Calculated properties

formula, case, theory, remark, result
gas-phase reaction TiF(OMe)3 → Ti(OMe)3 + F, -, a collision-limit estimate on CCSD(T)//PBE0-D3(BJ), not checked against measurements, log₁₀ of the upper-bound high-pressure-limit rate coefficient in s⁻¹ at 200 °C -44.2; log₁₀ of the upper-bound high-pressure-limit rate coefficient in s⁻¹ at 300 °C -33.3; log₁₀ of the upper-bound high-pressure-limit rate coefficient in s⁻¹ at 400 °C -25.7
gas-phase reaction In(NMe2)2(OH) → In(NMe2)(OH) + NMe2, -, a collision-limit estimate on CCSD(T)//PBE0-D3(BJ), not checked against measurements; the program warned about an electronic state, log₁₀ of the upper-bound high-pressure-limit rate coefficient in s⁻¹ at 300 °C -1.4; log₁₀ of the upper-bound high-pressure-limit rate coefficient in s⁻¹ at 400 °C 1.8
gas-phase reaction Ti(iBu)(OMe)3 → Ti(OMe)3 + iBu, -, a collision-limit estimate on CCSD(T)//PBE0-D3(BJ), not checked against measurements, log₁₀ of the upper-bound high-pressure-limit rate coefficient in s⁻¹ at 200 °C -5.2; log₁₀ of the upper-bound high-pressure-limit rate coefficient in s⁻¹ at 300 °C -0.6; log₁₀ of the upper-bound high-pressure-limit rate coefficient in s⁻¹ at 400 °C 2.6
gas-phase reaction AlBr3(py) → AlBr3 + pyridine, py: pyridine, a collision-limit estimate on ωB97M-V//PBE0-D3(BJ), not checked against measurements, log₁₀ of the upper-bound high-pressure-limit rate coefficient in s⁻¹ at 200 °C 0.3
gas-phase reaction GaCl3(py) → GaCl3 + pyridine, py: pyridine, a collision-limit estimate on PBE0-D3(BJ), not checked against measurements, log₁₀ of the upper-bound high-pressure-limit rate coefficient in s⁻¹ at 200 °C 2.3
gas-phase reaction [ZnMeI]2 → 2 ZnMeI, -, a collision-limit estimate on r²SCAN-D4//PBE0-D3(BJ), not checked against measurements, log₁₀ of the upper-bound high-pressure-limit rate coefficient in s⁻¹ at 200 °C 10.3; log₁₀ of the upper-bound high-pressure-limit rate coefficient in s⁻¹ at 300 °C 11.4; log₁₀ of the upper-bound high-pressure-limit rate coefficient in s⁻¹ at 400 °C 12.2
gas-phase reaction [Al(SiH3)3]2 → 2 Al(SiH3)3, -, a collision-limit estimate on ωB97M(2)//PBE0-D3(BJ), not checked against measurements, log₁₀ of the upper-bound high-pressure-limit rate coefficient in s⁻¹ at 200 °C 8.3; log₁₀ of the upper-bound high-pressure-limit rate coefficient in s⁻¹ at 300 °C 10.2; log₁₀ of the upper-bound high-pressure-limit rate coefficient in s⁻¹ at 400 °C 11.6
gas-phase reaction [Sr(OMe)2]2 → 2 Sr(OMe)2, -, a collision-limit estimate on ωB97M-V//PBE0-D3(BJ), not checked against measurements, log₁₀ of the upper-bound high-pressure-limit rate coefficient in s⁻¹ at 300 °C -2.0; log₁₀ of the upper-bound high-pressure-limit rate coefficient in s⁻¹ at 400 °C 1.2
the gas-phase reaction Fe(triaz)3 → Fe(triaz)2 + triaz, "triaz: 1,3-diisopropyltriazenido", a collision-limit estimate on r²SCAN-D4//PBE0-D3(BJ), not checked against measurements; the functionals disagree widely; a ground state's spin is unsure, log₁₀ of the upper-bound high-pressure-limit rate coefficient in s⁻¹ at 200 °C 0.1
the gas-phase reaction AlMeF2 → AlF2 + Me, -, a collision-limit estimate on PBE0-D3(BJ), not checked against measurements, log₁₀ of the upper-bound high-pressure-limit rate coefficient in s⁻¹ at 200 °C -20.3; log₁₀ of the upper-bound high-pressure-limit rate coefficient in s⁻¹ at 300 °C -13.7; log₁₀ of the upper-bound high-pressure-limit rate coefficient in s⁻¹ at 400 °C -9.0
gas-phase reaction Rh(Me-amd)(C2H4)2 → Rh(Me-amd)(C2H4) + C2H4, "Me-amd: N,N'-dimethylacetamidinato", a collision-limit estimate on r²SCAN-D4//PBE0-D3(BJ), not checked against measurements, log₁₀ of the upper-bound high-pressure-limit rate coefficient in s⁻¹ at 200 °C -0.5; log₁₀ of the upper-bound high-pressure-limit rate coefficient in s⁻¹ at 300 °C 2.8
gas-phase reaction Hf(NMe2)(OMe)3 → Hf(OMe)3 + NMe2, -, a collision-limit estimate on ωB97M-V//PBE0-D3(BJ), not checked against measurements, log₁₀ of the upper-bound high-pressure-limit rate coefficient in s⁻¹ at 200 °C -21.8; log₁₀ of the upper-bound high-pressure-limit rate coefficient in s⁻¹ at 300 °C -14.6; log₁₀ of the upper-bound high-pressure-limit rate coefficient in s⁻¹ at 400 °C -9.5
gas-phase reaction Mo(CO)5(PH3) → Mo(CO)4(PH3) + CO, -, a collision-limit estimate on CCSD(T)//PBE0-D3(BJ), not checked against measurements, log₁₀ of the upper-bound high-pressure-limit rate coefficient in s⁻¹ at 200 °C 0.5; log₁₀ of the upper-bound high-pressure-limit rate coefficient in s⁻¹ at 300 °C 3.5; log₁₀ of the upper-bound high-pressure-limit rate coefficient in s⁻¹ at 400 °C 5.7
gas-phase reaction ZrCl3(OPh) → ZrCl3 + OPh, -, a collision-limit estimate on ωB97M-V//PBE0-D3(BJ), not checked against measurements, log₁₀ of the upper-bound high-pressure-limit rate coefficient in s⁻¹ at 200 °C -26.1; log₁₀ of the upper-bound high-pressure-limit rate coefficient in s⁻¹ at 300 °C -18.2; log₁₀ of the upper-bound high-pressure-limit rate coefficient in s⁻¹ at 400 °C -12.7
gas-phase reaction Ir(iPr-amd)3 → Ir(iPr-amd)2 + iPr-amd, "iPr-amd: N,N'-diisopropylacetamidinato", a collision-limit estimate on ωB97M(2)//PBE0-D3(BJ), not checked against measurements, log₁₀ of the upper-bound high-pressure-limit rate coefficient in s⁻¹ at 200 °C -12.0; log₁₀ of the upper-bound high-pressure-limit rate coefficient in s⁻¹ at 300 °C -5.7; log₁₀ of the upper-bound high-pressure-limit rate coefficient in s⁻¹ at 400 °C -1.3
gas-phase reaction W(CO)5(PH3) → W(CO)4(PH3) + CO, -, a collision-limit estimate on PBE0-D3(BJ), not checked against measurements, log₁₀ of the upper-bound high-pressure-limit rate coefficient in s⁻¹ at 200 °C -4.0; log₁₀ of the upper-bound high-pressure-limit rate coefficient in s⁻¹ at 300 °C -0.1; log₁₀ of the upper-bound high-pressure-limit rate coefficient in s⁻¹ at 400 °C 2.7
gas-phase reaction Sb(CF3)3 → Sb(CF3)2 + CF3, -, a collision-limit estimate on ωB97M(2)//PBE0-D3(BJ), not checked against measurements, log₁₀ of the upper-bound high-pressure-limit rate coefficient in s⁻¹ at 300 °C -1.1; log₁₀ of the upper-bound high-pressure-limit rate coefficient in s⁻¹ at 400 °C 2.1
gas-phase reaction Hf(NiPr2)(OMe)3 → Hf(OMe)3 + NiPr2, -, a collision-limit estimate on ωB97M(2)//PBE0-D3(BJ), not checked against measurements, log₁₀ of the upper-bound high-pressure-limit rate coefficient in s⁻¹ at 200 °C -21.3; log₁₀ of the upper-bound high-pressure-limit rate coefficient in s⁻¹ at 300 °C -13.9; log₁₀ of the upper-bound high-pressure-limit rate coefficient in s⁻¹ at 400 °C -8.7
gas-phase reaction YCp2Br → YCp2 + Br, -, a collision-limit estimate on CCSD(T)//PBE0-D3(BJ), not checked against measurements; the program warned about an electronic state, log₁₀ of the upper-bound high-pressure-limit rate coefficient in s⁻¹ at 200 °C -36.3; log₁₀ of the upper-bound high-pressure-limit rate coefficient in s⁻¹ at 300 °C -27.1; log₁₀ of the upper-bound high-pressure-limit rate coefficient in s⁻¹ at 400 °C -20.6
gas-phase reaction Ta(SiH3)Cl4 → TaCl4 + SiH3, -, a collision-limit estimate on ωB97M(2)//PBE0-D3(BJ), not checked against measurements, log₁₀ of the upper-bound high-pressure-limit rate coefficient in s⁻¹ at 200 °C -2.9; log₁₀ of the upper-bound high-pressure-limit rate coefficient in s⁻¹ at 300 °C 0.7
gas-phase reaction In(NMe2)(OiPr)2 → In(OiPr)2 + NMe2, -, a collision-limit estimate on ωB97M(2)//PBE0-D3(BJ), not checked against measurements, log₁₀ of the upper-bound high-pressure-limit rate coefficient in s⁻¹ at 300 °C -1.7; log₁₀ of the upper-bound high-pressure-limit rate coefficient in s⁻¹ at 400 °C 1.5
gas-phase reaction Zr(nPr)(OMe)3 → Zr(OMe)3 + nPr, -, a collision-limit estimate on r²SCAN-D4//PBE0-D3(BJ), not checked against measurements, log₁₀ of the upper-bound high-pressure-limit rate coefficient in s⁻¹ at 400 °C 0.3
gas-phase reaction HfCpH3 → HfCpH2 + H, -, a collision-limit estimate on ωB97M(2)//PBE0-D3(BJ), not checked against measurements, log₁₀ of the upper-bound high-pressure-limit rate coefficient in s⁻¹ at 200 °C -19.9; log₁₀ of the upper-bound high-pressure-limit rate coefficient in s⁻¹ at 300 °C -13.5; log₁₀ of the upper-bound high-pressure-limit rate coefficient in s⁻¹ at 400 °C -8.9
gas-phase reaction [La(NHMe)3]2 → 2 La(NHMe)3, -, a collision-limit estimate on PBE0-D3(BJ), not checked against measurements, log₁₀ of the upper-bound high-pressure-limit rate coefficient in s⁻¹ at 300 °C 0.4
the gas-phase reaction Ti(NEt2)(OMe)3 → Ti(OMe)3 + NEt2, -, a collision-limit estimate on PBE0-D3(BJ), not checked against measurements, log₁₀ of the upper-bound high-pressure-limit rate coefficient in s⁻¹ at 200 °C -10.2; log₁₀ of the upper-bound high-pressure-limit rate coefficient in s⁻¹ at 300 °C -4.9; log₁₀ of the upper-bound high-pressure-limit rate coefficient in s⁻¹ at 400 °C -1.1
gas-phase reaction CuCp(PH3) → CuCp + PH3, -, a collision-limit estimate on r²SCAN-D4//PBE0-D3(BJ), not checked against measurements, log₁₀ of the upper-bound high-pressure-limit rate coefficient in s⁻¹ at 200 °C -6.1; log₁₀ of the upper-bound high-pressure-limit rate coefficient in s⁻¹ at 300 °C -2.0; log₁₀ of the upper-bound high-pressure-limit rate coefficient in s⁻¹ at 400 °C 0.9
gas-phase reaction Fe(Me-amd)3 → Fe(Me-amd)2 + Me-amd, "Me-amd: N,N'-dimethylacetamidinato", a collision-limit estimate on ωB97M(2)//PBE0-D3(BJ), not checked against measurements; a ground state's spin is unsure, log₁₀ of the upper-bound high-pressure-limit rate coefficient in s⁻¹ at 200 °C -0.3
gas-phase reaction YCl3(NCMe) → YCl3 + MeCN, NCMe: acetonitrile, a collision-limit estimate on ωB97M-V//PBE0-D3(BJ), not checked against measurements, log₁₀ of the upper-bound high-pressure-limit rate coefficient in s⁻¹ at 200 °C 2.7
gas-phase reaction AuMe3(NCMe) → AuMe3 + MeCN, NCMe: acetonitrile, a collision-limit estimate on ωB97M-V//PBE0-D3(BJ), not checked against measurements, log₁₀ of the upper-bound high-pressure-limit rate coefficient in s⁻¹ at 200 °C 8.6; log₁₀ of the upper-bound high-pressure-limit rate coefficient in s⁻¹ at 300 °C 10.2; log₁₀ of the upper-bound high-pressure-limit rate coefficient in s⁻¹ at 400 °C 11.3
the gas-phase reaction [Cu(iPr-amd)]2 → 2 Cu(iPr-amd), "iPr-amd: N,N'-diisopropylacetamidinato", a collision-limit estimate on r²SCAN-D4//PBE0-D3(BJ), not checked against measurements; the functionals disagree widely, log₁₀ of the upper-bound high-pressure-limit rate coefficient in s⁻¹ at 200 °C -28.8; log₁₀ of the upper-bound high-pressure-limit rate coefficient in s⁻¹ at 300 °C -20.0; log₁₀ of the upper-bound high-pressure-limit rate coefficient in s⁻¹ at 400 °C -13.9
gas-phase reaction AuMe3(PF3) → AuMe3 + PF3, -, a collision-limit estimate on ωB97M(2)//PBE0-D3(BJ), not checked against measurements, log₁₀ of the upper-bound high-pressure-limit rate coefficient in s⁻¹ at 200 °C 6.3; log₁₀ of the upper-bound high-pressure-limit rate coefficient in s⁻¹ at 300 °C 8.5; log₁₀ of the upper-bound high-pressure-limit rate coefficient in s⁻¹ at 400 °C 10.0